Simulation summary

Within DFT-r2SCAN, La substituting for Y (next to 2 Pt, 1 S and 3 Se) in Y4PtSe2S in P2/m (1 in 16) is found to have a density of states within about 0.4 eV of the Fermi energy of 0.532 states/eV per atom. Within DFT-HSE06, a neutral missing phosphorus atom (site 2 of 6) in AlIn₃NP₃ in R3m, no. 160 (supercell of 48 atoms) is found to have a calculated HOMO-LUMO energy gap ΔE_HL of 0.000 eV. The (101̄1) surface plane of Zr₂N₂Se in P6₃/mmc, no. 194 (6.1 Å thick film) was studied in DFT-PBEsol, where its specific surface energy equals 1.6 J m⁻². Within DFT-r2SCAN, neutral silicon on the tin site in Si₂GeSn in P3̄m1, no. 164 (32-atom simulation cell, with respect to the elemental phases) is found to have a formation energy E_f of -0.2 eV. Within r²SCAN+rVV10, Ni₄Re in I4/m, no. 87 is found to have a density of states within about 0.4 eV of the Fermi energy of 0.800 states/eV per atom. The (112̄0) surface plane of SnC in R3̄m, no. 166 (3.5 Å thick film) was studied in DFT-PBEsol, where its density of states within about 0.2 eV of the Fermi energy equals 0.526 states/eV per atom. A neutral P vacancy (site 3 of 3) in CuGe2P3 in Cc (36-atom cell, from the pure elements) was studied in DFT-PBEsol, where its formation energy E_f equals 1.8 eV. A sulfur dopant on an oxygen site (4-fold site) in orthorhombic ScLaO₃ (1/24 substitution) was studied in DFT-PBEsol, where its substitution energy E_sub equals 3.9 eV. A neutral missing fluorine atom (site 1 of 2) in CdKFr₂F₆ in I4/m, no. 87 (supercell of 30 atoms) was studied in r²SCAN+SOC (remark: doubtful: a label or description may not fit the structure that was computed), where its density of states within about 0.4 eV of the Fermi energy equals 0.577 states/eV per atom. Within r²SCAN+SOC, a platinum dopant on a ruthenium site (site 1 of 3) in Ru₇B₃ in P6₃mc, no. 186 (1/28 substitution) (remark: doubtful: it includes the strain energy of another functional's geometry) is found to have a substitution energy E_sub of 0.3 eV. A nickel dopant on an iridium site in InIrMg₂O₆ in R3, no. 146 (1/4 substitution) was studied in DFT-r2SCAN (remark: not the ground state), where its lattice parameter a equals 5.193 Å, its unit cell dimension c equals 13.96 Å, its avg. dopant–NN distance (6 neighbors) equals 1.927 Å and its ΔV/V (per-atom volumes) equals -1.356 %. Sb substituting for Si in HfGe2SiO8 in Pm (1 in 4) was studied in DFT-HSE06, where its substitution energy E_sub equals 5.3 eV. Ra₂TeH₂ in I4/mmm, no. 139 was studied in HSEsol, where its electron effective mass equals 0.35 m₀. KYTe4 in P4/nbm was studied in DFT-PBEsol, where its second-order elastic constant C44 equals 11.64 GPa, its highest Γ-point phonon frequency of the simulation cell equals 167.6 cm⁻¹, its polycrystalline Poisson's ratio ν (Hill average) equals 0.260, its polycrystalline longitudinal sound velocity equals 3.104 km/s, its polycrystalline shear wave velocity equals 1.767 km/s and its elastic Debye temperature θ_D equals 182.4 K. Within DFT-PBEsol, the (0001) surface plane of Mo₃BaTe₃ in P6₃/m, no. 176 (4.6 Å thick film) is found to have a specific surface energy of 0.8 J m⁻². NiSrO₃ in R3̄m, no. 166 was studied in DFT-r2SCAN, where its density of states within about 0.4 eV of the Fermi energy equals 0.852 states/eV per atom, its spin polarization near the Fermi level equals -44.33 % and its maximum spin magnetic moment on a single atom equals 0.814 μB. Ni₈PtCo₂ in C2/m, no. 12 was studied in vdW-DF-C09, where its net spin moment equals 0.8 μB/atom. Sn₂Ge₆Se₆TeS in Imm2, no. 44 was studied in BEEF-vdW, where its V/N equals 26 Å3/atom. A neutral missing arsenic atom (site 5 of 5) in In₈P₃As₅ in R3m, no. 160 (supercell of 48 atoms) was studied in DFT (LDA), where its calculated HOMO-LUMO energy gap ΔE_HL equals 0.000 eV. Within DFT-r2SCAN, GaCo₄Se₈ in F4̄3m, no. 216 is found to have a calculated electronic band gap of 0.0 eV. Within DFT-r2SCAN, a neutral Te vacancy (site 1 of 4) in MgBeCd2Te4 in Cm (48-atom cell) is found to have a maximum atomic displacement in the host lattice of 1.248 Å. The (110) surface plane of SnZnRhRu in F4̄3m, no. 216 (4.4 Å thick film) was studied in r²SCAN+rVV10, where its density of states within about 0.2 eV of the Fermi energy equals 1.234 states/eV per atom. Within DFT-HSE06, the (11-20) surface of Rh3NiGa2 in P-3m1 (6.3 Å film) is found to have a work function φ of 4.7 eV. Within GFN1-xTB (tight binding), a neutral germanium interstitial in SnGe₁₁ in Pmm2, no. 25 (supercell of 24 atoms) is found to have a density of states within about 0.4 eV of the Fermi energy of 0.278 states/eV per atom. The (001) surface plane of Pt₄Fe₃Ti₂ in C2/m, no. 12 (23.0 Å thick film) was studied in DFT-r2SCAN (remark: doubtful), where its specific surface energy equals 2.3 J m⁻². Within SevenNet-0 (machine-learned potential), Sr₂O₅I in C2, no. 5 is found to have a K_0 of 59 GPa. Within r²SCAN+SOC, the (110) surface plane of GaRu₄Ti₅ in P4/mmm, no. 123 (8.7 Å thick film) is found to have a specific surface energy of 2.4 J m⁻². A nickel dopant on a silver site (site 1 of 3) in NbTaAg₆Te₈ in P4̄m2, no. 115 (1/12 substitution) was studied in DFT-r2SCAN, where its lattice parameter a equals 9.073 Å, its unit cell dimension c equals 6.296 Å, its avg. dopant–NN distance (4 neighbors) equals 2.518 Å and its ΔV/V (per-atom volumes) equals -2.495 %. The (110) surface plane of Al₄CoRh₅ in P4/mmm, no. 123 (8.3 Å thick film) was studied in DFT-r2SCAN, where its density of states within about 0.2 eV of the Fermi energy equals 0.532 states/eV per atom, its spin polarization near the Fermi level equals -18.19 % and its maximum spin magnetic moment on a single atom equals 2.306 μB. Ti₂Hf₂S₅Se₃ in P3m1, no. 156 was studied in LC-ωPBE, where its calculated max. energy gap near E_F equals 4.817 eV and its calculated HOMO-LUMO energy gap ΔE_HL equals 4.817 eV. Within DFT-PBEsol, a magnesium dopant on a palladium site (4-fold site) in Pd₂Si in P31m, no. 157 (1/18 substitution) is found to have a density of states within about 0.4 eV of the Fermi energy of 0.174 states/eV per atom. Within DFT-PBEsol, the (100) surface plane of Ga₄GeSb₂Te in I4̄2m, no. 121 (6.0 Å thick film) is found to have a specific surface energy of 0.6 J m⁻².